{"compound": "Ta4Cr3WN4", "space_group": "I4mm", "method": "r²SCAN", "polycrystalline shear wave velocity [km/s]": 3.757, "Debye temperature (elastic) [K]": 552.2}
{"compound": "ordered BaMgSi0.5Ge0.5", "space_group": "Pmc21", "method": "GGA-PBEsol", "polycrystalline shear wave velocity [km/s]": 2.394, "Debye temperature (elastic) [K]": 262.6}